DFT results

Compound, System, Theory, Remark, Ionisation energy on the higher-vacuum-level side [eV], Ionisation potential referenced to the lower of the two faces' vacuum levels [eV], Electron affinity of the surface with the higher vacuum level [eV], E_EA on the low-vacuum-level side of the slab [eV], Calculated bandgap (counting any surface states) [eV]
freestanding HfO2 thin film with (111) surfaces and 5 cation layers derived from the cubic P-43m structure, "no adsorbates, symmetry imposed", one-shot HSE06 on r2SCAN+rVV10 orbitals and geometries, not checked against measurements; keeps its phase only while its symmetry is held; the k-mesh can miss a band edge, 7.84, 7.79, 2.16, 2.11, 5.68